monoclinic W$_{6}$C$_{5}$ (space group C2/m) by LDA => density 16.43 g/cm³, mean distance to the nearest neighbour 2.133 Å, lattice constant a 5.247 Å, lattice constant b 9.089 Å, lattice constant c 5.226 Å, β of the conventional cell 109.4 °